DFT results

wurtzite SiGe was studied in PET-OMAD-S (machine-learned potential), where its bulk modulus equals 77 GPa. Experimentally, NaNbO3 (Pbcm) has a bulk modulus of 157.5 GPa (298 K). Within DFT (PBEsol), the sodium niobium oxide NaNbO<sub>3</sub> (Amm2, orthorhombic) is found to have a bulk modulus of 155 GPa. YTaAg<sub>3</sub>Ga<sub>3</sub> intermetallic (P-4m2, tetragonal) was studied in PET-OMAD-S (machine-learned potential), where its bulk modulus equals 99 GPa. Al3PAs2 (P3m1) (on the lattice of Ga3PAs2) was studied in GFN1-xTB (tight binding), where its bulk modulus equals 42 GPa. Within DFT (PBEsol), Ca3PbSe (Pm-3m) (at 1 GPa) (remark: doubtful: differences from other cells or methods may come from unequal k-meshes, smearings or other settings) is found to have a bulk modulus of 40 GPa. Within MACE-MPA-0+D3(BJ) (machine-learned potential), LuSi<sub>2</sub>TaO<sub>8</sub> (I-4, tetragonal) is found to have a bulk modulus of 230 GPa. rock-salt LuS (Fm-3m, cubic) was studied in DFT (PBEsol), where its bulk modulus equals 118 GPa. Al2PAs (R3m) was studied in PET-OMat-S (machine-learned potential), where its bulk modulus equals 74 GPa.